First-principles data

formula	space group	functional	remark	result
rubidium lithium oxide (RbLiO)	Pnma	HSE	-	theoretical band gap 3.83 eV
sodium gallium telluride (NaGaTe₂)	I4/mcm	r²SCAN	-	energy of formation -0.72 eV/atom
Be₂Ge₂AsP₃	C2	BSE on r²SCAN	-	linear dichroism of the Be K edge 1.47 Mb; depth of the Be K edge's first peak under the conduction band by the Bethe-Salpeter equation -2.5 eV
HfTi3O8	P2/c	r²SCAN with independent particles and HSE06's gap, where absorption reaches 1 per μm	by direct transitions alone, 0.14 eV above the indirect gap	photon energy at which absorption reaches 1 per μm 4.62 eV